Task: estimate the PBE result for a 2D sheet of Ti₂Sn₂TeS₃Se₄ (lattice parameters set to Hf₂Sn₂TeS₃Se₄ values) (remark: doubtful).
Answer: ionization energy 5.80 eV